| Crystal | Space group | Method | Hole-band spin splitting [meV] | Spin-splitting parameter α of the valence band [eV Å] | CB spin splitting [meV] | Conduction-band spin-splitting coefficient α [eV Å] |
|---|---|---|---|---|---|---|
| SrGeO3 | P-1 | r2SCAN with spin–orbit coupling | 0.00 | 0.00 | 0.00 | 0.00 |